Computed values

r2SCAN molecular dynamics predicts that one impact of a neutral 75 eV Ar atom on Cl/Si(100)-(2×1) (two Cl per dimer, one on each atom) (0° incidence, targeted 0.1 Å from the highest atom, which is Cl, passing 0.10 Å from Cl 1.9 Å over the top and 0.67 Å from Si level with the top, 0 K slab, z positive into the surface from the host's highest atom) (remark: one trajectory, not a mean) has a distance from the projectile to its nearest atom (at 0.7 fs) of 3.68 Å, a distance from the projectile to its nearest atom (at 4.1 fs) of 3.03 Å, a distance from the projectile to its nearest atom (at 7.5 fs) of 2.38 Å, a distance from the projectile to its nearest atom (at 11 fs) of 1.75 Å, a distance from the projectile to its nearest atom (at 15 fs) of 1.25 Å and a distance from the projectile to its nearest atom (at 16 fs) of 1.22 Å. r2SCAN molecular dynamics gives one impact of a neutral 25 eV Ar atom on β-Si$_3$N$_4$(0001), 6.0 nm⁻² NH$_2$ + 6.0 nm⁻² NH, + 2.7 nm⁻² HCl (incident along the normal, on a line that passes 1.67 Å from Cl 1.9 Å above the top and 1.51 Å from H 0.5 Å above the top, slab at 0 K, depths below the host's highest atom, negative above it) (remark: one trajectory, not a mean) a distance from the projectile to its nearest atom (at 38.5 fs) of 2.23 Å, a distance from the projectile to its nearest atom (at 45.2 fs) of 1.96 Å, a distance from the projectile to its nearest atom (at 57.8 fs) of 1.82 Å, a distance from the projectile to its nearest atom (at 60.4 fs) of 1.96 Å, a distance from the projectile to its nearest atom (at 125.4 fs) of 1.80 Å and a distance from the projectile to its nearest atom (at 165.8 fs) of 2.54 Å.